Compound, Case, Functional, Remark, Result
elementary step CH3CH2I* → CH2CH2I* + H* on C6H6-covered Mo(110) with 1.7 preadsorbed C6H6 per nm², periodic surface cell of 1.75 square nanometres, optB88-vdW//rev-vdW-DF2, the same calculation in rev-vdW-DF2 missed its lab check on clean surfaces' barriers; any barrier to entering the layer is left out; the saddle is mainly another motion than the bond's breaking; a reactant or product has no intact minimum; further bonds break past the saddle, ETS − E(gas-phase reactant) -1.33 eV
reaction Rh(acac)(cod)* → Rh(cyclo[CH2CH2CHCHCH2CHCHCH])(acac)* + H* on Rh(111) precovered with 7.6 O per nm², "1.57 nm² cell, acac: acetylacetonate, cod: 1,5-cyclooctadiene", r²SCAN+rVV10//rev-vdW-DF2, "the same calculation in rev-vdW-DF2 missed its lab check on clean surfaces' barriers; the layer has a lower arrangement that the search missed; the layer rearranges into a higher form than its reference, and a lower one may exist; the search may have missed a lower arrangement of the layer; the slab's lower magnetic state isn't used", "ETS − E(gas-phase reactant) -0.61 eV; change in transition-state energy from the clean surface, with both energies relative to the gas 2.05 eV"
"H transfer from adsorbed NH3 to the surface, leaving adsorbed NH2, on Ir(211) already bearing 1.6 MeCp ligands per square nanometer", periodic surface cell of 1.82 square nanometres, rev-vdW-DF2, this method missed its lab check on clean surfaces' barriers; any barrier to entering the layer is left out, ETS − E(gas-phase reactant) -0.24 eV
reaction Ru(EtCp)2* → Ru(EtCp)* + (EtCp)* on Ru(0001) precovered with 3.8 CO per nm², periodic surface cell of 1.59 square nanometres, RPBE//rev-vdW-DF2, any barrier to entering the layer is left out; the saddle is mainly another motion than the bond's breaking, ETS − E(gas-phase reactant) 2.18 eV